Simulation summary

Ca6TaO8 (Fm-3m) by r²SCAN -> lattice parameter a 9.483 Å
Zr₄NiGe (I422), Ge-site Sb (Sb_Ge), on 1 of 4 sublattice sites by r²SCAN -> lattice parameter a 6.585 Å, unit cell dimension c 5.431 Å, average distance from the dopant site to its 10 nearest neighbors 2.869 Å, atomic volume change ΔΩ/Ω_0 1.866 %
full-Heusler Co₂FeAl, Fe-site Li (Li_Fe), on 1 of 8 sublattice sites by r²SCAN -> lattice parameter a 5.650 Å, average distance from the dopant site to its 8 nearest neighbors 2.490 Å, atomic volume change ΔΩ/Ω_0 -0.453 %
Sc2S2Se (Immm), Y substituting for Sc, 1 in 18 by HSE06 -> lattice parameter a 3.774 Å, lattice constant b 5.119 Å, unit cell dimension c 11.95 Å, average distance from the dopant site to its 6 nearest neighbors 2.711 Å, atomic volume change ΔΩ/Ω_0 1.175 %
Ba4SSe3 (Pmmm), Te substituting for Se (site 1 of 2), 16.7% Te by HSE06 -> lattice parameter a 4.678 Å, lattice constant b 6.642 Å, unit cell dimension c 9.388 Å, average distance from the dopant site to its 6 nearest neighbors 3.430 Å, atomic volume change ΔΩ/Ω_0 2.394 %
Ti₂IrCo (R3̄m) by r²SCAN -> lattice parameter a 4.319 Å, unit cell dimension c 10.58 Å
B11 TiAu, Ti-site As (As_Ti), on 1 of 16 sublattice sites by r²SCAN -> lattice parameter a 3.315 Å, unit cell dimension c 6.133 Å, average distance from the dopant site to its 14 nearest neighbors 3.015 Å, atomic volume change ΔΩ/Ω_0 0.139 %
Nb₃Se (Pm3̄n) by r²SCAN -> lattice parameter a 5.141 Å, volumetric mass density 8.743 g/cm3, mean distance to the closest neighbouring atom 2.646 Å, average distance between Se and its 12 nearest neighbours 2.874 Å